LaScPt2Ge2 in P-3m1 by hybrid DFT (HSE06) -> ΔHf -1.28 eV per atom
Ti6Au4InPb in I4/mmm by hybrid DFT (HSE06) (remark: doubtful: the cells may be in different spin or electronic states, so their differences needn't come from the stated change) -> ΔHf -0.21 eV per atom
tetragonal PrRuSi in P4/nmm, #129 by DFT (PBEsol) (remark: doubtful: a missing or small moment may come from starting with too little spin, or none) -> ΔHf -0.61 eV per atom
Ti6Se5O in P-62m by vdW-DF-cx (remark: doubtful: it includes the strain energy of another functional's geometry) -> ΔHf -1.31 eV per atom
orthorhombic AgNb4Pd in Cmmm, #65 by DFT (r2SCAN) -> ΔHf -0.08 eV per atom
CuAl3Sb2Te2 in P-4m2 by DFT (PBEsol) -> ΔHf -0.20 eV per atom
trigonal ordered Cs0.5Na0.5AgTe in P-3m1, #164 by r²SCAN+D3(BJ) -> ΔHf -0.71 eV per atom
hexagonal MoSiTi in P-62m, #189 by r²SCAN+rVV10 (remark: doubtful: it includes the strain energy of another functional's geometry) -> ΔHf -0.61 eV per atom
hexagonal CCsFO3Sr in P-6m2, #187 by RPA@r²SCAN -> ΔHf -2.60 eV per atom
cubic AsBa2InO6 in Fm-3m, #225 by DFT (LDA) -> ΔHf -2.39 eV per atom
monoclinic ordered Ba2Mg1.5Zn0.5Al in Cm, #8 by DFT (PBEsol) -> ΔHf -0.10 eV per atom
tetragonal CuLi2S4Sb in I-4, #82 by DFT (r2SCAN) -> ΔHf -0.78 eV per atom
orthorhombic Cd2MgS2Te in Imm2, #44 by hybrid DFT (HSE06) -> ΔHf -0.89 eV per atom
tetragonal HfNTa2 in P4/nmm, #129 by SCAN+rVV10 -> ΔHf -0.95 eV per atom
trigonal HgS2Sn in P-3m1, #164 by DFT (r2SCAN) -> ΔHf -0.35 eV per atom
tetragonal Ag4Al2ScTi in P4/mmm, #123 by optB88-vdW -> ΔHf -0.23 eV per atom
monoclinic GeRhZr2 in P21/m, #11 by AM05 (remark: doubtful: it includes the strain energy of another functional's geometry) -> ΔHf -0.80 eV per atom
monoclinic PtS6SnTa in Cm, #8 by rVV10 -> ΔHf -0.65 eV per atom
Fr2AsOCl3F2 in Cm by r²SCAN+D3(BJ) (remark: doubtful: it includes the strain energy of another functional's geometry) -> ΔHf -1.87 eV per atom
tetragonal BaGa2Mg4Sn in P4/mmm, #123 by DFT (PBEsol) -> ΔHf -0.31 eV per atom
CsRbCaH4 in I4mm by PBEsol+D3(BJ) -> ΔHf -0.43 eV per atom
orthorhombic GaLaZn in Imm2, #44 by DFT (r2SCAN) -> ΔHf -0.61 eV per atom
trigonal AuPd2Sn2 in P-3m1, #164 by PET-OMat-S (machine-learned potential) -> ΔHf -0.39 eV per atom
orthorhombic N4TiWZr2 in Pmm2, #25 by DFT (r2SCAN) -> ΔHf -1.42 eV per atom